First-principles data

I4/mcm Zr2Si(101) on I4/mmm Y2BiO2(103) was studied in r²SCAN+rVV10, where its work of separation equals 1.88 J/m^2, its shortest interatomic distance across the interface equals 1.90 Å and its contact potential Vc equals -0.378 eV.
Ge/ZnSe (substrate: GaAs(110)) was studied in HSE06 + spin-orbit coupling, where its valence band offset of Ge with respect to ZnSe equals 1.55 eV, its calculated band gap Eg of Ge equals 0.711 eV and its calculated band gap Eg of ZnSe equals 2.32 eV. In the lab, the interface of Ge with ZnSe shows a valence band offset of 1.52 eV (Ge's edge is the higher, (110) face, crystalline Ge on ZnSe(110), photoemission).
Within r²SCAN+rVV10 with HSE06 band edges, Pm-3m CuAu3(111) on R3m ZrCl2(0001) (remark: this method failed a lab check: a barrier's change between two metals on one substrate) is found to have a Schottky barrier Φn of 1.14 eV and a Schottky barrier Φp of 0.228 eV.
Within r²SCAN+rVV10, NiSb2 (010) on top of Bi2GeO5 (100) is found to have a shortest interatomic distance across the interface of 2.10 Å and an interface dipole of -0.0679 eV.
the Nb (100)/CaGeN2 (110) contact was studied in r²SCAN+rVV10 with HSE06 band edges (remark: this method failed a lab check: a barrier's change between two metals on one substrate), where its Schottky barrier Φn equals 1.96 eV and its Schottky barrier Φp equals 2.05 eV.
Within r²SCAN+rVV10, RuSi (110) on top of SiGe (110) is found to have a work of separation of 2.82 J/m^2, a shortest interatomic distance across the interface of 2.34 Å and an interface dipole of 0.320 eV.
Within r²SCAN with hybrid band edges, amorphous Y0.5Zr0.5O1.5N0.17 on 4H-SiC (remark: a learned potential made the glass; this method failed a lab check: barrier for electrons) is found to have a conduction band offset of Y0.5Zr0.5O1.5N0.17 with respect to 4H-SiC of -0.0560 eV.
Within r²SCAN+rVV10, P-3m1 Hf2N2S(01-11) on P42/nmc ZrO2(001), fit 2 is found to have a work of separation of 2.07 J/m^2, a shortest interatomic distance across the interface of 2.12 Å and an interface dipole of -0.0698 eV.
I41/amd Sn(110) on P-3m1 Ta2C(0001), fit 2 was studied in r²SCAN+rVV10, where its work of separation equals 3.24 J/m^2, its shortest interatomic distance across the interface equals 2.86 Å and its contact potential Vc equals -0.555 eV.
BaSrTi2O6 (110) [perovskite (100)] on top of CuScO2 (11-20) was studied in r²SCAN+rVV10, where its work of separation equals 1.68 J/m^2, its shortest interatomic distance across the interface equals 1.93 Å and its interface dipole equals 1.04 eV.
Within r²SCAN+rVV10, Hf3Te2 (001) on top of Ir (100), fit 3 is found to have a work of separation of 1.61 J/m^2, a shortest interatomic distance across the interface of 2.51 Å and a contact potential Vc of -1.63 eV.
the CuAlTe2 (110)/Na2Te (111) interface was studied in r²SCAN+rVV10 with HSE06 band edges, where its valence band offset of CuAlTe2 with respect to Na2Te equals 0.659 eV and its conduction band offset of CuAlTe2 with respect to Na2Te equals 0.0498 eV.
antimonene on HgI2 was studied in HSE06 with r²SCAN's spin-orbit shift, where its calculated band gap Eg of HgI2 equals 2.56 eV and its calculated band gap Eg of antimonene equals 1.47 eV.
Ge0.375Si0.625/Ge0.6875Si0.3125 (substrate: Ge(001)) was studied in HSE06 + spin-orbit coupling, where its conduction band offset of Ge0.6875Si0.3125 with respect to Ge0.375Si0.625 equals 0.307 eV, its valence band offset of Ge0.375Si0.625 with respect to Ge0.6875Si0.3125 equals -0.156 eV, its calculated band gap Eg of Ge0.375Si0.625 equals 0.602 eV and its calculated band gap Eg of Ge0.6875Si0.3125 equals 0.753 eV.
CdTe (110) on top of Ba2ZnN2 (110), fit 2 was studied in r²SCAN+rVV10, where its work of separation equals 0.670 J/m^2, its shortest interatomic distance across the interface equals 2.27 Å and its interface dipole equals 1.94 eV.
F-43m AlP(110) on P63/mmc MoS2(0001) was studied in r²SCAN+rVV10 with HSE06 band edges, where its valence band offset of AlP with respect to MoS2 equals -0.595 eV and its conduction band offset of AlP with respect to MoS2 equals 0.224 eV.
Fm-3m Pt(111) on P63/mmc V2AlC(0001) was studied in r²SCAN+rVV10, where its work of separation equals 6.85 J/m^2, its shortest interatomic distance across the interface equals 2.63 Å and its contact potential Vc equals 0.826 eV.
Within r²SCAN+rVV10 with HSE06 band edges, Pm-3m SrTl(110) on P-3m1 BaMg2As2(0001) (remark: this method failed a lab check: a barrier's change between two metals on one substrate) is found to have a Schottky barrier Φn of 0.457 eV and a Schottky barrier Φp of 1.12 eV.
SnSe2/GaS bilayer was studied in r²SCAN+rVV10, where its interface binding energy equals 12.5 meV/Å², its interlayer separation equals 3.50 Å and its interface dipole equals 0.0261 eV.
the GaAs (110)/tetragonal BaTiO3 (100) interface, fit 4 was studied in r²SCAN+rVV10 with HSE06 band edges, where its valence band offset of GaAs with respect to BaTiO3 equals 2.38 eV and its conduction band offset of GaAs with respect to BaTiO3 equals 0.400 eV.
Within r²SCAN+rVV10, TiPtGe (110) on top of CdSiAs2 (101) is found to have a work of separation of 1.76 J/m^2, a shortest interatomic distance across the interface of 2.41 Å and an interface dipole of -0.00254 eV.
Within r2SCAN, Os on AlP(110) is found to have an interfacial energy σ of 1.73 J/m^2.
Sr (0001) on top of Sc4C3 (110) was studied in r²SCAN+rVV10, where its shortest interatomic distance across the interface equals 2.67 Å.
Within r²SCAN+rVV10, BaO (110) covered by Bi (0001) is found to have an interface spacing of 2.35 Å.